Compound  Symmetry  Case  Theory  Remark  Result
MoSe2  -  sheet  PBE  -  CBM depth below vacuum 3.88 eV
orthorhombic NbNaO3  Amm2  -2% axial strain in the [010] direction  WC  doubtful  hole effective mass (harmonic mean over directions) 1.593 m_0
ZrTi3O8  Cm  +0.8% biaxial strain in the (100) plane  PET-OMat-S (machine-learned potential)  -  V/N 13.1 Å3/atom
trigonal ordered Cd0.375Mg0.625S  P3m1  -  PET-MAD-S 1.6 (machine-learned potential)  -  shear modulus (VRH average) 18.29 GPa; E_VRH 49.70 GPa; elastic constant C11 84.04 GPa; elastic constant C12 50.05 GPa; elastic constant C13 40.82 GPa; elastic constant C33 96.43 GPa
trigonal AgKBr2  P-3m1  -  LDA  -  V/N 26.7 Å3/atom
cubic Mo2RuNb  Fm-3m  -  PBE  -  formation enthalpy 0.09 eV per atom
Cr2As  P4/nmm  -  LDA  -  magnetic moment per atom 0.00 μB per atom
rhombohedral ZnHgSSe  R3m  -  PBE  -  frequency of the lowest Γ-point optical mode (negative values denote imaginary frequencies) 35.97 1/cm
rhombohedral Al6InP2Sb5  R3m  -  MACE-MPA-0 (machine-learned potential)  -  frequency of the lowest Γ-point optical mode (negative values denote imaginary frequencies) 25.39 1/cm
rhombohedral Fe2O3  R-3c  ε_biax = +2% in the (0001) plane  MACE-MPA-0 (machine-learned potential)  -  ΔE vs. the undeformed cell 8.345 meV atom⁻¹; mean biaxial stress (tension positive) 6.238 GPa
cubic GaAgPtMg  F-43m  P = 4 GPa  PBEsol  -  unit cell dimension a 6.271 angstrom; ρ_calc 10.69 g/cc; ⟨d_NN⟩ 2.715 angstrom; minimum first-shell distance around Pt 2.715 angstrom; longest Pt bond length in the first coordination shell 2.715 angstrom; ΔV/V_0 -2.902 %
tetragonal NbZrSr2O6  P4/mmm  -  SevenNet-0 (machine-learned potential)  -  formation enthalpy -2.99 eV per atom
Hf8Mo4CN3  P-3m1  -  PBE  doubtful: it includes the strain energy of another functional's geometry  formation enthalpy -0.62 eV per atom
Ir2GeSi2  I4/mmm  -  r2SCAN  -  average DOS within approximately ±0.2 eV of the Fermi level 0.343 states/eV per atom
orthorhombic BaK2Si4  Ima2  ε_biax = -0.75% in the (001) plane  PBE  -  calculated energy gap 1.19 eV
monoclinic NiPt2Pd3Si3  Pm  -  vdW-DF-C09  -  calculated energy gap 0.00 eV